Computed values

gas-phase reaction LaCl2(SH) → LaCl2 + SH; PBE0-D3(BJ); La-S distance to the leaving ligand in the reactant 2.675 Å; total Wiberg-Mayer bond order to the leaving ligand 1.07; relaxed force constant of the bond that breaks 136 N/m; Bader charge on the leaving ligand in the reactant -0.64 e; electronic dissociation energy to unrelaxed fragments 394 kJ/mol